Simulation summary

Within r²SCAN on HSE06 geometries, the nitrogen-oxygen pair (NO–ON) in orthorhombic disilicon dinitride oxide (Cmc21) (q = -1, S = 1/2, approximately C1 symmetry) (remark: this charge is never the stable one) is found to have a total spin-up minus spin-down population of the N atoms of 0.21 electrons, a total spin-up minus spin-down population of the O atoms of 0.14 electrons and a total spin-up minus spin-down population of the Si atoms of 0.65 electrons.
Within binary-encounter-Bethe (BEB) theory on G0W0 levels//ωB97X-D3(BJ), gaseous Zn(Me-amd)2 (name: bis(N,N'-dimethylacetamidinato)zinc) (remark: not checked against measurements) is found to have an electron collisional ionisation rate coefficient in a Maxwellian plasma with kT_e = 2 eV of 1.5e-15 m³/s, an electron collisional ionisation rate coefficient in a Maxwellian plasma with kT_e = 3 eV of 9.2e-15 m³/s, an electron collisional ionisation rate coefficient in a Maxwellian plasma with kT_e = 5 eV of 5e-14 m³/s and an electron collisional ionisation rate coefficient in a Maxwellian plasma with kT_e = 10 eV of 2.4e-13 m³/s.